Calculated properties

Crystal; Space group; Method; Remark; Formation energy [eV per atom]
SrCa3Au4As4; C2/m; LDA; doubtful: it includes the strain energy of another functional's geometry; -0.91